DFT results

HSE06 gives hexagonal Ti$_{2}$N$_{2}$Se (No. 194) (remark: doubtful) a calculated band gap of 0.20 eV.
TM predicts that monoclinic AgTe$_{2}$O$_{5}$ (No. 15) has a calculated band gap of 0.00 eV.
HSE06 predicts that InGa2TiP4 (P-42m) (remark: doubtful) has a calculated band gap of 0.81 eV.
r2SCAN gives rhombohedral Al$_{5}$Ga$_{2}$As$_{2}$Sb$_{5}$ (No. 160) a calculated band gap of 0.67 eV.
HSE06 gives monoclinic MoZrTi$_{2}$Se$_{8}$ (No. 10) a calculated band gap of 0.00 eV.
HSE06+D3(BJ) gives monoclinic AlGaInSe$_{3}$ (No. 8) a calculated band gap of 2.20 eV.
PBE0 gives CrGeF4 (C2/c) (remark: not the ground state) a calculated band gap of 3.77 eV.
HSE06 predicts that trigonal HgMn$_{5}$S$_{4}$Se$_{2}$ (No. 156) (lattice fixed to that of Cd$_{5}$HgS$_{4}$Se$_{2}$) has a calculated band gap of 1.10 eV.
PBEsol gives trigonal Mo$_{2}$HfSe$_{2}$Te$_{4}$ (No. 156) a calculated band gap of 0.00 eV.
HSE06 predicts that NbSn2PtTe8 (P3m1) has a calculated band gap of 0.00 eV.
r2SCAN predicts that monoclinic ordered AlP$_{0.25}$As$_{0.25}$Sb$_{0.5}$ (No. 8) (uniaxial [001] strain of +3%, laterally clamped) has a calculated band gap of 1.17 eV.
HLE17 predicts that tetragonal ordered Cs$_{0.5}$Rb$_{1.5}$PdH$_{4}$ (No. 81) has a calculated band gap of 3.63 eV.
In experiments on unstrained IrTi (phase not stated), the band gap is 0 eV (a metal, no gap). HSE12s+SOC gives L10 IrTi (sheared by +5.4% between the [001] and [100] axes) a calculated band gap of 0.00 eV.
When GeTe (R3m) is measured, the optical gap is 0.5 eV. PBEsol0 gives cubic germanium monotelluride (remark: doubtful) a calculated band gap of 1.03 eV.
In the lab, HfS2 (P-3m1) shows a band gap of 1.9 eV. GW (G₀W₀@PBEsol) predicts that CdI2-type hafnium disulphide has a calculated band gap of 1.89 eV.
TM gives monoclinic ordered Al$_{0.5}$Ga$_{0.5}$Te (No. 8) ((001) plane strained biaxially by +3%) a calculated band gap of 0.69 eV.
PBEsol+D3(BJ) gives BaCu2Si (P63/mmc) a calculated band gap of 0.00 eV.
PBEsol predicts that tetragonal ordered Hf$_{0.5}$Zr$_{0.25}$Ti$_{0.25}$O$_{2}$ (No. 111) ((001) plane strained biaxially by +0.5%) has a calculated band gap of 3.38 eV.
In the lab, LaSb (NaCl type, Fm-3m) shows a band gap of 0 eV (a metal, no gap). HSE06 predicts that cubic lanthanum antimonide (No. 216) has a calculated band gap of 1.84 eV.
PBEsol predicts that tetragonal CuPN$_{2}$ (No. 122) ((100) plane strained biaxially by +1.6%) has a calculated band gap of 1.76 eV.
GFN1-xTB (tight binding) predicts that orthorhombic PbSnGe$_{4}$Si$_{10}$ (No. 38) (+1.5% (010) biaxial strain, out-of-plane dimension fixed) has a calculated band gap of 0.00 eV.
r2SCAN predicts that monoclinic TaSc$_{2}$C$_{2}$ (No. 15) (-3% (001) biaxial strain, out-of-plane dimension fixed) has a calculated band gap of 0.00 eV.
rev-vdW-DF2 predicts that monoclinic PtTiTe$_{4}$ (No. 10) (under 6 GPa) has a calculated band gap of 0.00 eV.
HSE06 predicts that tetragonal Al$_{3}$Mo$_{2}$ (No. 139) ((001) plane strained biaxially by -1.2%) has a calculated band gap of 0.00 eV.
r2SCAN+D4 predicts that monoclinic C$_{4}$O$_{2}$Se$_{4}$ (No. 14) ((010) plane strained biaxially by -0.75%) has a calculated band gap of 2.62 eV.
PBEsol predicts that tetragonal Sn$_{2}$ZnY (No. 129) (+3.6% [100] uniaxial strain) has a calculated band gap of 0.00 eV.
LDA predicts that monoclinic Hf$_{2}$TaSe$_{6}$ (No. 12) has a calculated band gap of 0.00 eV.
HSE06@PBE gives orthorhombic ordered W$_{0.75}$Mo$_{0.25}$O$_{3}$ (No. 25) ((010) plane strained biaxially by +1%) a calculated band gap of 1.98 eV.
vdW-DF3-opt2 predicts that tetragonal niobium monosulfide (No. 129) has a calculated band gap of 0.00 eV.
evGW@r2SCAN predicts that triclinic C$_{6}$H$_{8}$Al$_{2}$O$_{4}$ (No. 2) (uniaxial [001] strain of +2%, laterally clamped) has a calculated band gap of 5.58 eV.
r2SCAN gives hexagonal silver hydrogen fluoride (No. 194) a calculated band gap of 2.01 eV.
HSE06 predicts that Sc2AgCu2 (I4/mmm) has a calculated band gap of 0.00 eV.